## a-In–Ga–Zn–O with cation ratio In:Ga:Zn = 2:1:3, O atom (neighbours Zn at 1.99 Å (which has 4 O), In at 2.18 Å (5 O), In at 2.20 Å (4 O), In at 2.21 Å (6 O); 3.35 Å from the defect) at an O vacancy holding one H (charge 0; as H on metal; the missing O was bonded to 2 In and 2 Zn; nearest metals Zn at 1.9 Å, In at 2.0 Å, Zn at 2.0 Å, In at 2.5 Å and In at 3.5 Å)
HSE06 on r2SCAN geometries results
remark: not checked against measurements; a learned potential made the glass; it may ionize in a larger cell; this form is never the stable one in HSE06
¹⁷O a_iso: -142 MHz
smallest-magnitude principal value of the ¹⁷O hyperfine tensor: -130 MHz
¹⁷O hyperfine tensor eigenvalue of second-largest magnitude: -130 MHz
largest-magnitude principal value of the ¹⁷O hyperfine tensor: -166 MHz

## low-density a-InGaZnO4 model with ρ = 5.53 g·cm⁻³, O atom (neighbours Zn at 1.91 Å (which has 4 O), Zn at 1.91 Å (4 O), In at 2.06 Å (4 O); H at 2.27 Å; 2.27 Å from the defect) at interstitial H (charge 0; as H on metal; nearest metals Zn at 1.7 Å, In at 2.4 Å, Zn at 2.7 Å, Zn at 3.0 Å and Zn at 3.8 Å)
LAK on r2SCAN geometries results
remark: a learned potential made the glass; the structure isn't a minimum in HSE06; this form is never the stable one in HSE06
¹⁷O a_iso: -52.9 MHz
smallest-magnitude principal value of the ¹⁷O hyperfine tensor: -33.1 MHz
¹⁷O hyperfine tensor eigenvalue of second-largest magnitude: -33.7 MHz
largest-magnitude principal value of the ¹⁷O hyperfine tensor: -91.7 MHz

## a-In–Ga–Zn–O with cation ratio In:Ga:Zn = 1:1:4, O atom (neighbours Zn at 1.91 Å (which has 4 O), Zn at 1.94 Å (4 O), Zn at 1.95 Å (3 O), Zn at 2.09 Å (4 O); 3.51 Å from the defect) at an O vacancy (charge +1; the missing O was bonded to 4 Zn; nearest metals Zn at 1.9 Å, Zn at 2.1 Å, Zn at 2.3 Å, Zn at 3.1 Å and In at 3.5 Å)
LAK on r2SCAN geometries results
remark: not checked against measurements; a learned potential made the glass; this form is never the stable one in HSE06
¹⁷O a_iso: -31.7 MHz
smallest-magnitude principal value of the ¹⁷O hyperfine tensor: -24.1 MHz
¹⁷O hyperfine tensor eigenvalue of second-largest magnitude: -24.3 MHz
largest-magnitude principal value of the ¹⁷O hyperfine tensor: -46.7 MHz

## amorphous In-Zn oxide (In:Zn = 1:2), O atom (neighbours Zn at 1.95 Å (which has 4 O), Zn at 1.97 Å (4 O), In at 2.19 Å (6 O), In at 2.30 Å (6 O); 2.44 Å from the defect) at interstitial H (charge 0; as H on metal; nearest metals Zn at 1.7 Å, In at 2.4 Å, Zn at 2.8 Å, In at 2.9 Å and Zn at 3.1 Å)
LAK on r2SCAN geometries results
remark: a learned potential made the glass; the structure isn't a minimum in HSE06; this form is never the stable one in HSE06
¹⁷O a_iso: -42.6 MHz
smallest-magnitude principal value of the ¹⁷O hyperfine tensor: -14.6 MHz
¹⁷O hyperfine tensor eigenvalue of second-largest magnitude: -15.1 MHz
largest-magnitude principal value of the ¹⁷O hyperfine tensor: -98.2 MHz

## a-In–Ga–Zn–O with cation ratio In:Ga:Zn = 2:1:2, O atom (neighbours Ga at 1.87 Å (which has 3 O), Zn at 2.01 Å (4 O), In at 2.22 Å (5 O), Ga at 2.23 Å (5 O); 2.87 Å from the defect) at an O vacancy (charge +1; the missing O was bonded to 2 Ga and 1 Zn; nearest metals Ga at 1.7 Å, Zn at 2.0 Å, Ga at 2.3 Å, Zn at 3.0 Å and In at 3.1 Å)
DFT (r2SCAN) results
remark: not checked against measurements; a learned potential made the glass; it may ionize in a larger cell; this form is never the stable one in HSE06
¹⁷O a_iso: -75.9 MHz
smallest-magnitude principal value of the ¹⁷O hyperfine tensor: -67.2 MHz
¹⁷O hyperfine tensor eigenvalue of second-largest magnitude: -67.5 MHz
largest-magnitude principal value of the ¹⁷O hyperfine tensor: -93.1 MHz

## a-In–Ga–Zn–O with cation ratio In:Ga:Zn = 1:2:1, O atom (neighbours Ga at 1.85 Å (which has 3 O), Ga at 1.85 Å (4 O), Zn at 2.00 Å (4 O); 2.86 Å from the defect) at an O vacancy (charge +1; the missing O was bonded to 1 In, 2 Ga and 1 Zn; nearest metals Ga at 1.8 Å, Zn at 2.3 Å, Ga at 2.4 Å, In at 2.5 Å and Ga at 3.6 Å)
HSE06 on r2SCAN geometries results
remark: not checked against measurements; a learned potential made the glass; this form is never the stable one in HSE06
¹⁷O a_iso: -46.6 MHz
smallest-magnitude principal value of the ¹⁷O hyperfine tensor: -33.6 MHz
¹⁷O hyperfine tensor eigenvalue of second-largest magnitude: -33.8 MHz
largest-magnitude principal value of the ¹⁷O hyperfine tensor: -72.3 MHz

## a-In–Ga–Zn–O with cation ratio In:Ga:Zn = 3:1:2, O atom (neighbours Ga at 1.82 Å (which has 4 O), Ga at 1.90 Å (5 O), In at 2.40 Å (6 O), In at 2.45 Å (4 O); 2.19 Å from the defect) at an O vacancy (charge +1; the missing O was bonded to 2 In, 1 Ga and 1 Zn; nearest metals In at 1.7 Å, In at 1.9 Å, Ga at 2.2 Å, Zn at 3.0 Å and Ga at 3.4 Å)
LAK on r2SCAN geometries results
remark: not checked against measurements; a learned potential made the glass; it may ionize in a larger cell; this form is never the stable one in HSE06
¹⁷O a_iso: -78.0 MHz
smallest-magnitude principal value of the ¹⁷O hyperfine tensor: -64.0 MHz
¹⁷O hyperfine tensor eigenvalue of second-largest magnitude: -65.0 MHz
largest-magnitude principal value of the ¹⁷O hyperfine tensor: -105 MHz

## amorphous gallium-zinc oxide (2:1 Ga:Zn), O atom (neighbours Ga at 1.84 Å (which has 3 O), Ga at 1.93 Å (5 O), Zn at 2.09 Å (4 O); 3.57 Å from the defect) at an O vacancy (charge +1; the missing O was bonded to 2 Ga and 2 Zn; nearest metals Ga at 2.2 Å, Ga at 2.3 Å, Zn at 2.4 Å, Zn at 2.6 Å and Ga at 3.5 Å)
LAK on r2SCAN geometries results
remark: not checked against measurements; a learned potential made the glass; this form is never the stable one in HSE06
¹⁷O a_iso: -58.1 MHz
smallest-magnitude principal value of the ¹⁷O hyperfine tensor: -38.3 MHz
¹⁷O hyperfine tensor eigenvalue of second-largest magnitude: -38.8 MHz
largest-magnitude principal value of the ¹⁷O hyperfine tensor: -97.2 MHz